ZrMoS4 (Pmmn)
functional: GFN1-xTB (tight binding)
remark: doubtful: it relaxed to a cell whose proportions differ from the given one's by over 8%
shear modulus (Hill average): 18.97 GPa
Young's modulus (Hill average): 50.75 GPa
Poisson's ratio (Hill average): 0.338

HfNbSn (I4/mmm)
functional: PET-MAD-S 1.6 (machine-learned potential)
shear modulus (Hill average): 31.19 GPa
Young's modulus (Hill average): 86.56 GPa
elastic constant C11: 137.8 GPa
elastic constant C12: 135.3 GPa
elastic constant C13: 93.00 GPa
elastic constant C33: 246.6 GPa